DFT results

DFT-LDA predicts that C8H4I2O2 (space group C2/c) has a formation energy from the elements of -0.12 eV atom⁻¹.

LAK gives Pb$_2$SiGe$_2$ (space group Cm, No. 8) (remark: doubtful: it includes the strain energy of another functional's geometry) a formation energy from the elements of 0.27 eV atom⁻¹.

PET-MAD-S 1.6 (machine-learned potential) predicts that In4Al3Sb2As5 (space group R3m) has a formation energy from the elements of -0.37 eV atom⁻¹.

mBEEF predicts that CdAsP (space group I2$_1$2$_1$2$_1$, No. 24) has a formation energy from the elements of -0.12 eV atom⁻¹.

GGA-PBEsol gives Pb$_2$Cd$_2$SSe$_3$ (space group R3m, No. 160) a formation energy from the elements of -0.42 eV atom⁻¹.

GGA-PBEsol gives Sc$_2$Pd$_6$B (space group Fm$\bar{3}$m, No. 225) a formation energy from the elements of -0.81 eV atom⁻¹.

SevenNet-l3i5 (machine-learned potential) predicts that SbTeO (space group I4/mmm, No. 139) has a formation energy from the elements of -0.60 eV atom⁻¹.

GGA-PBEsol gives MgLuNi$_4$ (space group F$\bar{4}$3m, No. 216) a formation energy from the elements of -0.41 eV atom⁻¹.